At the DFT-r2SCAN level, Ti₂CrAg in P4/mmm shows a product of resistivity and electron mean free path along the least favourable axis of 20.4 ×10⁻¹⁶ Ω m² and a current spin polarisation P of 2 %.
At the DFT-r2SCAN level, Gd₃CCl₃ in I4₁32 shows a ratio of absorption cross-section to particle volume for a small sphere suspended in water at wavelengths of 400 to 700 nm of 18 μm²/μm³ and a ratio of absorption cross-section to particle volume for a small sphere suspended in water at wavelengths of 700 to 1350 nm of 14 μm²/μm³.
According to DFT-r2SCAN, ordered Sr₀.₅Ca₀.₅MgIn₂ in R-3m has a plasma frequency of 3.88 eV, a square root of the mean-square Fermi velocity of 7.00 ×10⁵ m/s, an interconnect figure of merit ρλ of 24.5 ×10⁻¹⁶ Ω m², an ωp,min of 3.72 eV, a ħω_p (max) of 3.96 eV and a ρλ along the most favorable axis of 24.4 ×10⁻¹⁶ Ω m².
According to DFT-r2SCAN, La3Zn8Ga3 in C2/m has a 44 component of the elastic stiffness tensor in Voigt notation of 56.6 GPa, a 55 component of the elastic stiffness tensor in Voigt notation of 25.1 GPa, a 66 component of the elastic stiffness tensor in Voigt notation of 43.6 GPa, a 15 component of the elastic stiffness tensor in Voigt notation of 2.9 GPa, a 25 component of the elastic stiffness tensor in Voigt notation of -13.9 GPa and a 35 component of the elastic stiffness tensor in Voigt notation of 17.8 GPa.
At the r2SCAN+rVV10 level, ordered Rb₁.₅K₀.₅InI₃ in C2/m shows a mean atoms-in-molecules (AIM) basin volume for Rb of 30.4 Å^3, a mean atoms-in-molecules (AIM) basin volume for K of 23.0 Å^3, a mean atoms-in-molecules (AIM) basin volume for In of 33.7 Å^3 and a mean atoms-in-molecules (AIM) basin volume for I of 59.6 Å^3.
According to DFT-r2SCAN, Zr₂TiNi₄As₄ in Pm has a N_4d(EF) of Zr in states/(eV·Zr atom) of 0.26, a N_3d(EF) of Ti in states/(eV·Ti atom) of 0.43, a N_3d(EF) of Ni in states/(eV·Ni atom) of 0.19, a N_4s(EF) of As in states/(eV·As atom) of 0.006 and a N_4p(EF) of As in states/(eV·As atom) of 0.070.
According to r2SCAN+rVV10, RbNaCdTe₂ in I-4m2 has an E_f of -0.95 eV per atom.
At the DFT-r2SCAN level, CeGdNi₂As₂ in P-3m1 shows a Ni–As nearest-neighbor distance of 2.35 Å, a Gd–As nearest-neighbor distance of 3.03 Å and a Ce–Ni nearest-neighbor distance of 3.06 Å.